We ran r2SCAN+D3(BJ) on Cu4HfZrSe6 (Pm) and found that its average distance from Hf to its 10 nearest neighbors is 2.783 Å and its average distance from Zr to its 10 nearest neighbors is 2.803 Å.